Calculated properties

At the r²SCAN level, the (010) face of CrK2O4 (Pnma) (top layer O, then K2CrO2) shows an outward displacement of the outermost O atoms relative to the slab centre of -0.12 Å.
According to HSE06, migration of the Mo interstitial in BAs (F-43m) (zinc-blende, charge state +1, unpaired electrons: 1) (remark: If the spin changes on the way, to 3 unpaired electrons, the barrier in r2SCAN could be as low as 3.10 eV; If the spin changes on the way, to 3 unpaired electrons, the barrier in HSE06 could be as low as 3.05 eV) has a 3D migration energy barrier E_m of 3.38 eV.
According to r²SCAN with HSE06 band edges, Al on Cu's site in AgCuAl2Se4 (I-42m) (remark: further charges may be stable) has a trap level E_t − E_v (2+/0) of 1.41 eV and a trap depth E_c − E_t (2+/0) of 0.33 eV.
At the r²SCAN with HSE06 band edges level, a F substitutional on O (F(O)) in BiSrO2Br (Cmcm) (remark: further charges may be stable) shows a zero-phonon line (ZPL) for hole capture at q = 0 of 3.03 eV, a Franck–Condon relaxation energy on hole trapping by the 0 charge state of 1.24 eV, a mean phonon energy of the q → q + 1 hole-capture transition with q = 0 of 40 meV, a lower limit on the Huang–Rhys factor for hole capture by a center of charge 0 of 30.9, a classical hole capture barrier (q = 0) of 0.65 eV and a PL peak position for radiative hole capture by the 0 charge state of 1.79 eV.
According to r²SCAN, the (110) face of Fe3Tl2S4 (Ibam) (top layer Tl, then 2 S) has an outward displacement of the outermost Tl atoms relative to the slab centre of 0.75 Å.
At the r²SCAN level, the (001) surface of Sc2Zr2O7 (C2/m) (ending in half a plane of Sc over 2 O) shows an outward displacement of the outermost Sc atoms relative to the slab centre of -1.16 Å.
At the HSE06 level, a vacancy–Be defect pair (V(In)–Be(Ga)) in CuAu-I ordered In0.5Ga0.5As (an ordered alloy) (remark: Be_Ga–v_In can rearrange into a lower defect; another spin is within 0.1 eV) shows a total magnetisation (charge state -2) of 2 μB.
At the r²SCAN level, the (21-1) face of Y5Gd11O24 (C2) (top layer 3 O, then 3 O, 3 O, 3 O and Gd5Y, from the bulk band edges) shows an ionisation energy of 5.9 eV.
At the r²SCAN with HSE06 band edges level, a Fe substitutional on Ti (Fe(Ti)) in rutile (TiO2) (in the growth that favours it most) (remark: further charges may be stable) shows a defect formation energy with E_F halfway between the VBM and CBM of 0.47 eV.
According to HSE06, an O vacancy (V(O)) in SrGeTeO6 (P312) (remark: further charges may be stable) has a trap level E_t − E_v (2+/+) of 2.22 eV, a trap depth E_c − E_t (2+/+) of 2.91 eV, a trap level E_t − E_v (+/0) of 2.44 eV and a trap depth E_c − E_t (+/0) of 2.69 eV.
At the HSE06 level, Al on Si's site next to Al on Si's site in 4H-SiC (P63mc) (remark: shallow levels aren't counted) shows a maximum stable charge of 0 e and a most negative stable charge state of -2 e.
At the r²SCAN level, Ca5Ge4 (C2/m) shows a formation enthalpy of -0.7 eV/atom.